DFT results

HSE predicts that ilmenite-type ZnSiO3 [R-3] (-2.25% uniaxial strain along [1-100]) has a unit-cell parameter c of 13.89 Å, a crystal density of 5.281 g/cm^3, a mean distance to the closest neighbouring atom of 1.800 Å, a shortest Si–X distance (X in the first shell) of 1.752 Å, a longest Si bond length in the first coordination shell of 1.813 Å and a mean lateral strain ε_lat of 0.724 %. When unstrained ZnSiO3 (ilmenite, R-3) is measured, a = 4.746, c = 13.757 Å and the density is 5.253 g/cm³ (X-ray density, powder X-ray diffraction).
r²SCAN gives AgCuHgGeSe4 [I-4] (+0.5% biaxial strain in the (100) plane) a unit-cell parameter c of 11.39 Å, a crystal density of 6.341 g/cm^3, a mean distance to the closest neighbouring atom of 2.469 Å, a shortest Ag–X distance (X in the first shell) of 2.628 Å, a longest Ag bond length in the first coordination shell of 2.630 Å and a strain perpendicular to the (100) plane of -0.684 %.
r²SCAN predicts that potassium barium bismuth antimonide (K2Ba2BiSb) [P-4m2] (-1.5% isotropic strain within the (100) plane) has a unit-cell parameter c of 16.37 Å, a crystal density of 4.028 g/cm^3, a mean distance to the closest neighbouring atom of 3.556 Å, a shortest Sb–X distance (X in the first shell) of 3.540 Å, a longest Sb bond length in the first coordination shell of 3.590 Å and a strain perpendicular to the (100) plane of 1.273 %.
GGA-PBEsol gives ordered GaP0.2As0.6Sb0.2 [R3m] (uniaxial strain ∥ [11-20]: +1.5%) a unit-cell parameter c of 49.36 Å, a crystal density of 5.144 g/cm^3, a mean distance to the closest neighbouring atom of 2.441 Å, a shortest As–X distance (X in the first shell) of 2.434 Å, a longest As bond length in the first coordination shell of 2.478 Å and a mean lateral strain ε_lat of -0.391 %.
r²SCAN predicts that Al5C3N [P63mc] (+1.5% isotropic strain within the (10-10) plane) has a unit-cell parameter c of 22.01 Å, a crystal density of 2.956 g/cm^3, a mean distance to the closest neighbouring atom of 1.934 Å, a shortest Al–X distance (X in the first shell) of 1.858 Å, a longest Al bond length in the first coordination shell of 2.175 Å and a strain perpendicular to the (10-10) plane of -0.739 %. As measured, unstrained Al5C3N (E9_4, P63mc) has a = 3.28, c = 21.55 Å. As measured, unstrained Al5C3N (P63mc) has a density of 3.039 g/cm³ (X-ray density, X-ray diffraction).
r²SCAN predicts that NaCdPO4 [I-4] (-1.5% biaxial strain in the (100) plane) has a unit-cell parameter c of 7.511 Å, a crystal density of 3.601 g/cm^3, a mean distance to the closest neighbouring atom of 1.736 Å, a shortest Na–X distance (X in the first shell) of 2.264 Å, a longest Na bond length in the first coordination shell of 2.279 Å and a strain perpendicular to the (100) plane of 1.538 %.
r²SCAN predicts that BeCd3S2Se2 [R3m] (+1% isotropic strain within the (10-10) plane) has a unit-cell parameter c of 40.90 Å, a crystal density of 4.848 g/cm^3, a mean distance to the closest neighbouring atom of 2.421 Å, a shortest Cd–X distance (X in the first shell) of 2.527 Å, a longest Cd bond length in the first coordination shell of 2.641 Å and a strain perpendicular to the (10-10) plane of -1.103 %.
r2SCAN+rVV10 gives tin telluride (SnTe) [P3m1] (remark: doubtful: two programs disagree under rev-vdW-DF2) a unit-cell parameter c of 4.699 Å.
r²SCAN predicts that chalcopyrite-type ZnSiP2 (+1% isotropic strain within the (100) plane) has a unit-cell parameter c of 10.56 Å, a crystal density of 3.382 g/cm^3, a mean distance to the closest neighbouring atom of 2.288 Å, a shortest Si–X distance (X in the first shell) of 2.260 Å, a longest Si bond length in the first coordination shell of 2.262 Å and a strain perpendicular to the (100) plane of -0.868 %. As measured, unstrained ZnSiP2 (I-42d) has a density of 3.39 g/cm³ (X-ray). As measured, unstrained ZnSiP2 (chalcopyrite, I-42d) has a = 5.4, c = 10.441 Å (298 K).
r²SCAN gives delafossite CuAlO2 [R-3m] (-3% biaxial strain in the (11-20) plane) a unit-cell parameter c of 16.46 Å, a crystal density of 5.360 g/cm^3, a mean distance to the closest neighbouring atom of 1.822 Å, a shortest Cu–X distance (X in the first shell) of 1.813 Å, a longest Cu bond length in the first coordination shell of 1.813 Å and a strain perpendicular to the (11-20) plane of 1.875 %. Experiment gives unstrained CuAlO2 (delafossite, R-3m) a = 2.858, c = 16.958 Å. Experiment gives unstrained CuAlO2 (rhombohedral, R-3m) a density of 5.104 g/cm³ (X-ray).
r²SCAN predicts that strontium silver magnesium phosphide (Sr3Ag2Mg2P4) [P-3m1] (-2% isotropic strain within the (10-10) plane) has a unit-cell parameter c of 15.26 Å, a crystal density of 4.334 g/cm^3, a mean distance to the closest neighbouring atom of 2.711 Å, a shortest Sr–X distance (X in the first shell) of 3.109 Å, a longest Sr bond length in the first coordination shell of 3.661 Å and a strain perpendicular to the (10-10) plane of 1.110 %.
HSE predicts that lithium silver gallium telluride (LiAgGa2Te4) [I-4] (uniaxial strain ∥ [110]: +2.4%) has a unit-cell parameter c of 11.82 Å, a crystal density of 5.176 g/cm^3, a mean distance to the closest neighbouring atom of 2.673 Å, a shortest Li–X distance (X in the first shell) of 2.762 Å, a longest Li bond length in the first coordination shell of 2.784 Å and a mean lateral strain ε_lat of -0.724 %.
r²SCAN predicts that the Ru-Al compound Ru2Al3 [I4/mmm] (uniaxial strain ∥ [100]: +1%) has a unit-cell parameter c of 14.23 Å, a crystal density of 6.924 g/cm^3, a mean distance to the closest neighbouring atom of 2.545 Å, a shortest Al–X distance (X in the first shell) of 2.517 Å, a longest Al bond length in the first coordination shell of 3.109 Å and a mean lateral strain ε_lat of -0.278 %.
r²SCAN gives ordered In0.5Al0.5P [P-4m2] (-1.5% isotropic strain within the (100) plane) a unit-cell parameter c of 11.23 Å, a crystal density of 3.751 g/cm^3, a mean distance to the closest neighbouring atom of 2.425 Å, a shortest In–X distance (X in the first shell) of 2.507 Å, a longest In bond length in the first coordination shell of 2.527 Å and a strain perpendicular to the (100) plane of 1.040 %.
r²SCAN gives NiAs-type SnCu [P63/mmc] (+2.4% isotropic strain within the (10-10) plane) a unit-cell parameter c of 5.133 Å, a crystal density of 7.957 g/cm^3, a mean distance to the closest neighbouring atom of 2.636 Å, a shortest Sn–X distance (X in the first shell) of 2.706 Å, a longest Sn bond length in the first coordination shell of 2.716 Å and a strain perpendicular to the (10-10) plane of -2.432 %. In experiments on unstrained SnCu (NiAs type, P63/mmc), a = 4.198, c = 5.096 Å (298 K).
r²SCAN gives Z-phase TaCrN (+1% isotropic strain within the (100) plane) a unit-cell parameter c of 7.450 Å, a crystal density of 12.23 g/cm^3, a mean distance to the closest neighbouring atom of 2.114 Å, a shortest N–X distance (X in the first shell) of 2.095 Å, a longest N bond length in the first coordination shell of 2.346 Å and a strain perpendicular to the (100) plane of -0.646 %.